DFT results

formula; symmetry; theory; result; experimental value
Zr4C3N; R-3m; phonons alone in r2SCAN, at 300 K; "conduction-electron mean free path at 300 K calculated with r2SCAN plus any correction for spin-orbit interaction 16.3 nm; ρph(300 K) 14.06 μΩ-cm"; -
B2LaRh3; P6/mmm; phonons alone in r2SCAN, at 300 K; "conduction-electron mean free path at 300 K calculated with r2SCAN plus any correction for spin-orbit interaction 4.6 nm; ρph(300 K) 31.85 μΩ-cm"; -
NbW; Cmmm; the Boltzmann equation for a metal (on r2SCAN's electron-phonon coupling, with PBEsol's spin-orbit correction); "conduction-electron mean free path at 300 K calculated with r2SCAN plus any correction for spin-orbit interaction 14.2 nm; phonon-limited electrical resistivity at 300 K (r2SCAN, including any spin-orbit correction) 5.42 μΩ-cm; line resistivity at 8 nm linewidth and 300 K (square cross-section, r2SCAN with any spin-orbit coupling correction) 13.8 μΩ-cm; Drude scattering time τ at 300 K 14.7 fs; maximum-to-minimum directional resistivity ratio from r2SCAN with any spin-orbit coupling correction 1.02; electrical resistivity due to phonon scattering at 300 K in the direction of highest conductivity (r²SCAN plus any spin-orbit coupling correction) 5.36 μΩ-cm"; -
C3Hf2Zr2; C2/m; the Boltzmann equation for a metal (on r2SCAN's electron-phonon coupling, with PBEsol's spin-orbit correction); "conduction-electron mean free path at 300 K calculated with r2SCAN plus any correction for spin-orbit interaction 8.1 nm; phonon-limited electrical resistivity at 300 K (r2SCAN, including any spin-orbit correction) 24.24 μΩ-cm; line resistivity at 8 nm linewidth and 300 K (square cross-section, r2SCAN with any spin-orbit coupling correction) 27.8 μΩ-cm; Drude relaxation time at 300 K (r2SCAN, with any spin-orbit correction) 15.0 fs; ρ_max/ρ_min over crystal directions 2.61; e-ph-limited resistivity at 300 K, minimised over current direction 16.53 μΩ-cm"; -
IrPSr; P213; the Boltzmann equation for a metal (on r2SCAN's electron-phonon coupling, with PBEsol's spin-orbit correction); "conduction-electron mean free path at 300 K calculated with r2SCAN plus any correction for spin-orbit interaction 8.8 nm; ρph(300 K) 47.66 μΩ-cm; line resistivity at 8 nm linewidth and 300 K (square cross-section, r2SCAN with any spin-orbit coupling correction) 82.7 μΩ-cm; Drude relaxation time at 300 K (r2SCAN, with any spin-orbit correction) 17.7 fs; maximum-to-minimum directional resistivity ratio from r2SCAN with any spin-orbit coupling correction 1.00; electrical resistivity due to phonon scattering at 300 K in the direction of highest conductivity (r²SCAN plus any spin-orbit coupling correction) 47.66 μΩ-cm"; -
NiZn3; I4/mmm; phonons alone in r2SCAN, at 300 K; "conduction-electron mean free path at 300 K calculated with r2SCAN plus any correction for spin-orbit interaction 12.9 nm; ρph(300 K) 8.86 μΩ-cm"; -
Ga3Ni7Zn2; Fmmm; phonons alone in r2SCAN, at 300 K; "conduction-electron mean free path at 300 K calculated with r2SCAN plus any correction for spin-orbit interaction 13.9 nm; phonon-limited electrical resistivity at 300 K (r2SCAN, including any spin-orbit correction) 8.62 μΩ-cm"; -
Ta5Ge3; I4/mcm; the Boltzmann equation for a metal (on r2SCAN's electron-phonon coupling, with PBEsol's spin-orbit correction); "conduction-electron mean free path at 300 K calculated with r2SCAN plus any correction for spin-orbit interaction 4.6 nm; ρph(300 K) 41.74 μΩ-cm; line resistivity at 8 nm linewidth and 300 K (square cross-section, r2SCAN with any spin-orbit coupling correction) 55.1 μΩ-cm; Drude relaxation time at 300 K (r2SCAN, with any spin-orbit correction) 9.1 fs; maximum-to-minimum directional resistivity ratio from r2SCAN with any spin-orbit coupling correction 1.21; electrical resistivity due to phonon scattering at 300 K in the direction of highest conductivity (r²SCAN plus any spin-orbit coupling correction) 39.34 μΩ-cm"; resistivity 159.9 μΩ cm (α, 298 K)
γ-HTi; P42/mmc; phonons alone in r2SCAN, at 300 K; "conduction-electron mean free path at 300 K calculated with r2SCAN plus any correction for spin-orbit interaction 5.1 nm; phonon-limited electrical resistivity at 300 K (r2SCAN, including any spin-orbit correction) 30.86 μΩ-cm"; -
Mo7Ti; Im-3m; phonons alone in r2SCAN, at 300 K; "conduction-electron mean free path at 300 K calculated with r2SCAN plus any correction for spin-orbit interaction 16.8 nm; ρph(300 K) 5.62 μΩ-cm"; -
BCaNPd; P4/nmm; phonons alone in r2SCAN, at 300 K; "conduction-electron mean free path at 300 K calculated with r2SCAN plus any correction for spin-orbit interaction 6.8 nm; ρph(300 K) 130.90 μΩ-cm"; -
Ni6TaTi; P-6m2; the Boltzmann equation for a metal (on r2SCAN's electron-phonon coupling, with PBEsol's spin-orbit correction); "conduction-electron mean free path at 300 K calculated with r2SCAN plus any correction for spin-orbit interaction 9.4 nm; phonon-limited electrical resistivity at 300 K (r2SCAN, including any spin-orbit correction) 27.48 μΩ-cm; line resistivity at 8 nm linewidth and 300 K (square cross-section, r2SCAN with any spin-orbit coupling correction) 25.9 μΩ-cm; Drude scattering time τ at 300 K 20.0 fs; maximum-to-minimum directional resistivity ratio from r2SCAN with any spin-orbit coupling correction 2.41; electrical resistivity due to phonon scattering at 300 K in the direction of highest conductivity (r²SCAN plus any spin-orbit coupling correction) 16.77 μΩ-cm"; -